DFT results

1. Mo2ZrCN2 in P3m1: PET-OMat-S (machine-learned potential) lowest optical phonon at the zone centre (negative if imaginary) 81.57 cm⁻¹
2. SrPd2Ge2 in I4/mmm: PBEsol lowest optical phonon at the zone centre (negative if imaginary) 58.02 cm⁻¹
3. beta-Sn: PBEsol lowest optical phonon at the zone centre (negative if imaginary) 42.48 cm⁻¹
4. Ru, at a pressure of 6 GPa: GFN1-xTB (tight binding) lowest optical phonon at the zone centre (negative if imaginary) 166.9 cm⁻¹